Crystal & System & Functional & Result & experiment \\
\hline
cubic Y2O3 & point defect H_O, 1-in-24 replacement & HSE06 & theoretical largest spacing between adjacent energy levels near the Fermi level 4.136 eV; theoretical HOMO-LUMO gap 1.403 eV; net μ_spin per cell 1 μ_B; maximum local spin moment 0.054 μ_B & undoped Y2O3 (Ia-3): band gap = 5.8 eV \\
normal spinel MgAl2O4 & - & DD-r2SCANH & theoretical largest spacing between adjacent energy levels near the Fermi level 9.291 eV; theoretical HOMO-LUMO gap 9.291 eV & - \\